Calculated properties

compound, symmetry, case, method, net spin moment of the cell [μB], largest spin moment on one atom [μB]
barium cerium zinc sulfide (BaCe2ZnS5), I4/mcm, "neutral vacancy on the barium sublattice (V_Ba), 36-atom supercell", r²SCAN, 6, 0.826